Compound & Case & Functional & Remark & Result \\
\hline
InGaZnO₄ in a low-density amorphous state at 4.75 g/cm³ & O atom (bonded to 2 Ga and 1 Zn; 3.77 Å from the defect) at an O vacancy (charge +2; the missing O was bonded to 1 In, 1 Ga and 1 Zn; nearest metals Zn at 2.0 Å, In at 2.3 Å, Ga at 2.9 Å, Zn at 3.2 Å and Ga at 3.3 Å) & HSE06 on r2SCAN geometries & such values missed their lab check; a learned potential made the glass & ¹⁷O quadrupole coupling C_Q (eQV_zz/h) 5.78 MHz \\
non-crystalline In–Ga–Zn oxide with [In]:[Ga]:[Zn] = 2:2:1 & O atom (bonded to 1 In, 1 Ga and 2 Zn at 1.88 to 2.18 Å), defect-free, melt-quenched sample 5 & r2SCAN with semicore states & such values missed their lab check; a learned potential made the glass & ¹⁷O quadrupole coupling C_Q (eQV_zz/h) 2.57 MHz \\
amorphous In-Ga-Zn oxide (In:Ga:Zn = 4:2:3) & O atom (bonded to 3 In and 1 Zn at 2.08 to 2.35 Å), defect-free, quenched sample 2 & HSE06 on r2SCAN geometries & such values missed their lab check; a learned potential made the glass & ¹⁷O quadrupole coupling C_Q (eQV_zz/h) 4.10 MHz \\
amorphous ternary oxide containing gallium and zinc in a mole ratio of 1 to 1 & O atom (bonded to 1 Ga and 3 Zn; 2.88 Å from the defect) at an O vacancy (charge +2; the missing O was bonded to 1 Ga and 3 Zn; nearest metals Ga at 2.5 Å, Zn at 2.6 Å, Zn at 2.7 Å, Zn at 2.8 Å and Ga at 3.6 Å) & DFT (r2SCAN) & such values missed their lab check; a learned potential made the glass; includes a lasting rearrangement of the glass & ¹⁷O quadrupole coupling C_Q (eQV_zz/h) -1.50 MHz; quadrupole asymmetry parameter η 0.82 \\